DFT results

When H4PtSr in Immm, no. 71 is calculated with OFR2, the E_form is -0.57 eV per atom.

When Pb4Se5Sn in C2/m, no. 12 is calculated with vdW-DF3-opt2 (remark: doubtful: it includes the strain energy of another functional's geometry), the E_form is -0.55 eV per atom.

When F5GeSb in C2/c, no. 15 is calculated with PBEsol, the E_form is -2.13 eV per atom.

When Br2Sr in Pnma, no. 62 is calculated with r²SCAN+D3(BJ), the E_form is -2.63 eV per atom. When Br2Sr (α, P4/n) is measured, the formation enthalpy is -718 kJ/mol (298 K).

We ran PET-OMat-S (machine-learned potential) on As4Sn3 in P-43m, no. 215 and found that its E_form is -0.03 eV per atom.

When Fe2BC in Amm2 is calculated with HSE06, the E_form is 0.17 eV per atom.

We ran PET-OMat-S (machine-learned potential) on Mo6Nb in R-3m, no. 166 and found that its E_form is -0.05 eV per atom.

We ran r²SCAN on Cd2SSeTeZn in Cc, no. 9 and found that its E_form is -0.73 eV per atom.

We ran PBEsol on ordered ZnSe0.25Te0.75 in Pmm2, no. 25 and found that its E_form is -0.45 eV per atom.

When Cu2Na in Fd-3m, no. 227 is calculated with PET-MAD-S 1.6 (machine-learned potential), the E_form is 0.11 eV per atom.

When Al2CuZr in P4/mmm, no. 123 is calculated with PET-MAD-S 1.6 (machine-learned potential), the E_form is -0.45 eV per atom.

We ran HSE06 on Al6ScTi in P4/mmm, no. 123 (remark: doubtful: it includes the strain energy of another functional's geometry) and found that its E_form is -0.45 eV per atom.

We ran r²SCAN+rVV10 on CdCo2O3 in P3m1, no. 156 (remark: not the ground state) and found that its E_form is -1.07 eV per atom.

When C2KO6Sc in R-3, no. 148 is calculated with LDA, the E_form is -2.38 eV per atom.

When AgAuMgSr in R3m, no. 160 is calculated with PBEsol, the E_form is -0.45 eV per atom.

When AgC4N4Pd in Cmcm, no. 63 is calculated with r²SCAN+D3(BJ), the E_form is 0.55 eV per atom.